DFT results

With DFT-PBEsol, we obtain for Ge1 O4 Si1 (P312, no. 149) a volume of 16.6 Å^3/atom.